DFT results

With r2SCAN+rVV10, we obtain for a capacitor at V = 0 (film: wurtzite ZnO (0001), both electrodes: TiN (111) with N termination) (film with 8 cation planes, rocksalt TiN coherently strained to it, no domain walls) (remark: not checked against measurements; an electrode reconstructed; an interface reacted) a P$_{z}$(mid-film structure) − P$_{z}$(layered hexagonal) at zero field of 84.1 μC/cm2, an electric displacement D at the film center of 83.3 μC/cm2 and a mid-film strain along the film normal, referenced to bulk with identical in-plane lattice constants of -0.1 %.
Calculations on the TiN/o-Hf$_{0.5}$Zr$_{0.5}$O$_{2}$/TiN stack in short circuit ((001)-oriented Pca2_1 film, N-terminated (111) electrodes) (8 cation planes thick, ordered alloy, rock-salt TiN strained to fit the film, abrupt single-domain model, polarization counted from cubic fluorite, with 1/2 O added and 1/2 H added for each outermost cation at its top interface, polarized toward the top interface) with r2SCAN+rVV10 (remark: not checked against measurements; an electrode reconstructed) yield a zero-field OOP polarization of the mid-film geometry (ref. cubic fluorite) of 56.8 μC/cm2, an electric displacement D at the film center of 57.4 μC/cm2 and a mid-film strain along the film normal, referenced to bulk with identical in-plane lattice constants of -0.1 %.